First-principles data

An O atom (of a hydroxyl; neighbours Ga at 1.91 Å (which has 5 O), Zn at 2.08 Å (5 O); H at 0.971 Å; 0.97 Å from the defect) at interstitial H (charge +1; as a hydroxyl; nearest metals Ga at 2.4 Å, Zn at 2.5 Å, Ga at 2.5 Å, Ga at 2.8 Å and In at 2.9 Å) in amorphous mixed oxide of indium, gallium and zinc in the atomic proportions 2:2:1 was studied in HSE06 ΔSCF on r2SCAN geometries (remark: a learned potential made the glass; includes a lasting rearrangement of the glass; without the cell's charged background, about 0.2 eV higher per unit of positive charge), where its O 1s chemical shift in binding energy, referenced to the average of all O sites in the defect-free film equals 0.94 eV.
An O atom (neighbours Ga at 1.87 Å (which has 4 O), Ga at 2.07 Å (5 O), Zn at 2.20 Å (5 O), In at 2.21 Å (5 O); 3.01 Å from the defect) at interstitial H (charge -1; as H on metal; nearest metals Zn at 1.6 Å, In at 2.2 Å, Ga at 2.2 Å, Ga at 3.3 Å and Zn at 3.6 Å) in amorphous In-Ga-Zn oxide (In:Ga:Zn = 1:2:1) was studied in r2SCAN ΔSCF (remark: not checked against measurements; a learned potential made the glass; usually not the lowest form at this charge; includes a lasting rearrangement of the glass; without the cell's charged background, about 0.2 eV higher per unit of positive charge), where its O 1s chemical shift in binding energy, referenced to the average of all O sites in the defect-free film equals 0.03 eV.
Within HSE06 ΔSCF on r2SCAN geometries, a calcium substitutional on indium (Ca(In)) in cubic In2O3 (charge -1, on the In site with 6 O at 2.18 Å, atom: O with 3 In at 2.09 to 2.20 Å and 1 Ca at 2.31 Å, 2.3 Å from the defect) (remark: such values missed their lab check) is found to have an O 1s core-electron binding energy shift (ΔCEBE) relative to the pristine lattice of -0.70 eV.
Within HSE06 ΔSCF on r2SCAN geometries, an O atom (neighbours Ga at 1.89 Å (which has 4 O), Zn at 2.00 Å (4 O), Zn at 2.12 Å (4 O), Zn at 2.13 Å (4 O); 2.41 Å from the defect) at an O vacancy (charge 0; the missing O was bonded to 1 In and 3 Zn; nearest metals In at 1.5 Å, Zn at 2.0 Å, Zn at 2.1 Å, Zn at 2.2 Å and Ga at 3.9 Å) in amorphous InGaZnO4 (remark: not checked against measurements; a learned potential made the glass) is found to have an O 1s chemical shift in binding energy, referenced to the average of all O sites in the defect-free film of 0.61 eV.